crystal; space group; method; result
rhombohedral Li2ZrCl6 (lithium zirconium chloride); R-3, #148; rev-vdW-DF2; bulk modulus K 19 GPa
monoclinic MnFe2Ni3; P2/m, #10; TASK; "DOS within ~0.2 eV of E_F 0.585 states/eV per atom; spin polarization near E_F -55.96 %; maximum local spin moment 3.668 μ_B"